Calculated properties

Formula; Symmetry; System; Functional; Surface energy [J/m²]
SrSe2O5; P-1; (101) surface; r2SCAN meta-GGA; 0.35